formula  symmetry  case  functional  remark  substitution energy E_sub [eV]
Y₈ZnAs₃Te₄  R3̄m  silicon substitutional on arsenic (Si_{As}), 1 in 6  r2SCAN+rVV10  -  1.84
CaHSBr  P6₃mc  selenium substitutional on bromine (Se_{Br}), 1 in 18  HSE  -  2.61
CoNi₂Cu₂Al₅  P4mm  indium substitutional on aluminum (In_{Al}) (next to 6 Al, 4 Co and 4 Cu), 1 in 20  r²SCAN  -  1.56
PtAg₂Cu₃  Pmmm  lithium substitutional on silver (Li_{Ag}), 1 in 12  HSE  -  -0.91
RhSbSe₄  -  phosphorus substitutional on selenium (P_{Se}) (next to 1 Rh and 2 Sb) in a sheet, 1 in 24  SevenNet-0+D3(BJ) (machine-learned potential)  -  0.66
YCu₆O₈  Fm3̄m  nitrogen substitutional on oxygen (N_{O}), 1 in 32  DFT-LDA  doubtful: it includes the strain energy of another functional's geometry  3.18
Ga3AlBAs5  Imm2  Pb substituting for Al, 1 in 5  PET-OMat-S (machine-learned potential)  -  1.91
La₂ScPd₄Si₃  C222  gallium substitutional on silicon (Ga_{Si}) (5-fold site), 1 in 9  HSE  doubtful: it includes the strain energy of another functional's geometry  0.21
Ca2RhPt3Si4  C222  Sc substituting for Ca, 1 in 6  HSE  -  -0.36
rhombohedral bismuth(III) selenide  R3̄m  sodium substitutional on bismuth (Na_{Bi}), 1 in 14  DFT-LDA  doubtful: it includes the strain energy of another functional's geometry  0.17
NbRh₂Pt  P4/mmm  tantalum substitutional on niobium (Ta_{Nb}), 1 in 8  r²SCAN  -  -0.27
PbFCl-type EuOCl  P4/nmm  N substituting for O, 1 in 8  GGA-PBEsol  -  4.58
BaSb₃  C2/m  bismuth substitutional on antimony (Bi_{Sb}) (3-fold site), 1 in 24  GGA-PBEsol  -  0.10
Ba2PdAg3Sb4  P-4m2  Cu substituting for Ag (4-fold site), 1 in 12  r2SCAN+SOC  doubtful: it includes the strain energy of another functional's geometry  0.04
Pa₃P₄  I4̄3d  chlorine substitutional on phosphorus (Cl_{P}), 1 in 16  r²SCAN  -  0.11
ScNi₅Al₄  P4/mmm  manganese substitutional on nickel (Mn_{Ni}) (14-fold site), 1 in 20  rev-vdW-DF2  doubtful: it includes the strain energy of another functional's geometry  0.89
K₂SiAs₂  Ibam  gallium substitutional on silicon (Ga_{Si}), 1 in 10  HSE  doubtful: the k-mesh, or the interpolation on it, may be too coarse  0.52
MgFeRh4Al2  P4/mmm  Ga substituting for Al (site 1 of 2), 1 in 8  GGA-PBEsol  -  0.63
stannite-type Cu₂HgGeS₄  -  arsenic substitutional on mercury (As_{Hg}), 1 in 4  DFT-LDA  doubtful: it includes the strain energy of another functional's geometry  1.60
thallium hexafluorogermanate  Fm3̄m  oxygen substitutional on fluorine (O_{F}), 1 in 24  HSE  doubtful: it includes the strain energy of another functional's geometry  4.00
Sn₃GeSe₄  Pm  tellurium substitutional on selenium (Te_{Se}) (site 1 of 4), 1 in 16  optB86b-vdW  doubtful: it includes the strain energy of another functional's geometry  0.38
SbSeCl  -  iodine substitutional on chlorine (I_{Cl}) in a sheet, 1 in 12  r²SCAN  -  0.51
Ni2B  I4/mcm  Cl substituting for B, 1 in 8  r2SCAN+SOC  doubtful: it includes the strain energy of another functional's geometry  4.19
Zr₃AlC₂ MAX phase  -  lanthanum substitutional on zirconium (La_{Zr}) (6-fold site), 1 in 24  r²SCAN  -  4.02
chalcopyrite zinc silicon arsenide  -  beryllium substitutional on silicon (Be_{Si}), 1 in 8  GGA-PBEsol  -  0.95
In₄Te₂SeS  R3m  phosphorus substitutional on tellurium (P_{Te}) (site 2 of 2), 1 in 8  r2SCAN+D4  -  1.33
phi-AgIn₂  -  titanium substitutional on indium (Ti_{In}), 1 in 16  r²SCAN  doubtful  0.62
ScPt2Si2  P4/nmm  Zr substituting for Sc, 1 in 8  PET-OMat-S (machine-learned potential)  -  0.30
A15 Nb₃Pt  -  rhodium substitutional on platinum (Rh_{Pt}), 1 in 8  PET-OMat-S (machine-learned potential)  -  0.56
V₂CrS₄Se₂  P3m1  bromine substitutional on selenium (Br_{Se}) (site 2 of 2), 1 in 8  PET-OMat-S (machine-learned potential)  doubtful: it includes the strain energy of another functional's geometry  0.77
Cu₃SbS₄  P4̄3m  platinum substitutional on copper (Pt_{Cu}), 1 in 12  r²SCAN  -  1.33
Ge5Si  P31m  Al substituting for Si, 1 in 6  PET-MAD-S 1.6 (machine-learned potential)  -  0.12